{"formula": "AlMo3", "sg": "#223", "case": "off-center C on the Al site", "xc": "RPBE", "remark": "not checked against measurements", "defect formation energy relative to the lowest-energy C site at the Mo-rich limit where a native defect becomes spontaneous [eV]": 0.29, "defect formation energy relative to the lowest-energy C site at the Al-rich limit where a native defect becomes spontaneous [eV]": 2.17, "ΔEf relative to the most stable C site (midpoint chemical potentials) [eV]": 1.23}
{"formula": "CH3NHCHCH2/Co(0001) adsorption system", "xc": "r2SCAN+rVV10//rev-vdW-DF2", "remark": "the same calculation in rev-vdW-DF2 missed its lab check on binding energies", "harmonic Gibbs free energy of adsorption at 10 Pa and 200 °C [eV]": -0.25, "harmonic Gibbs free energy of adsorption at 10 Pa and 300 °C [eV]": 0.04, "harmonic Gibbs free energy of adsorption at 10 Pa and 400 °C [eV]": 0.32}
{"formula": "clean W(110)", "case": "reaction Hf(NMe2)4 → C8H23HfN4* + H* (by C-H scission; Hf(NMe2)4 = tetrakis(dimethylamido)hafnium) at a full inhibitor layer of ethanethiol (bound by EtSH → C2H5S* + ½ H2; 6.1 per nm²), 1.48 nm² supercell", "xc": "r2SCAN+rVV10", "remark": "not checked against measurements; other bonds change too; the inhibitors move aside, over an unknown barrier", "energy of the adsorbed products relative to the separated reactants [eV]": 1.34}
{"formula": "the gas-phase ion-pair formation e⁻ + SnF4(NMe3) → SnF4⁻ + NMe3⁺ + e⁻", "xc": "PBE0-D3(BJ)//ωB97X-D3(BJ)", "remark": "not checked against measurements", "0 K thermochemical threshold energy [eV]": 6.48}
{"formula": "amorphous InGaZnO4 with a low mass density of 4.75 g cm⁻³", "case": "24 Ga atoms, defect-free quenched configuration #5", "xc": "r²SCAN", "remark": "not checked against measurements; a learned potential made the glass", "initial-state contribution to the gallium 1s binding-energy shift, averaged over the 20 atoms bonded to 4 O and referenced to the average of all gallium atoms [eV]": 0.01, "initial-state contribution to the gallium 1s binding-energy shift, averaged over the 4 atoms bonded to 5 O and referenced to the average of all gallium atoms [eV]": -0.04}
{"formula": "an isolated pair of neutral Mo and Xe atoms", "case": "lowest electronic state found, relative to the separate atoms", "xc": "scalar-relativistic Hartree-Fock", "remark": "not checked against measurements", "V(r = 0.8 Å) [eV]": 662.8, "V(r = 0.9 Å) [eV]": 428.6, "V(r = 1 Å) [eV]": 286.7, "V(r = 1.1 Å) [eV]": 195.2, "V(r = 1.2 Å) [eV]": 134.7, "V(r = 1.3 Å) [eV]": 93.87}
{"formula": "cyclo[C(CH3)CH2CH2CH2CH2]_ads → cyclo[C(CH3)CH2CH2CH2CH]_ads + H_ads at the platinum (111) surface", "xc": "optB88-vdW//rev-vdW-DF2", "remark": "not checked against measurements", "ΔE of reaction with adsorbates at infinite separation [eV]": -0.33}
{"formula": "amorphous Ga-Zn mixed oxide with a molar Ga-to-Zn ratio of 5:1", "case": "O atom (bonded to 3 Ga; 3.93 Å from the defect) at an O vacancy holding two H (charge +2; as one H on metal and a hydroxyl; the missing O was bonded to 2 Ga and 2 Zn; nearest metals Ga at 1.8 Å, Zn at 2.2 Å, Ga at 2.3 Å, Zn at 2.5 Å and Ga at 3.2 Å)", "xc": "r²SCAN", "remark": "such values missed their lab check; a learned potential made the glass", "C_Q(¹⁷O) [MHz]": 4.35, "electric field gradient asymmetry parameter": 0.74}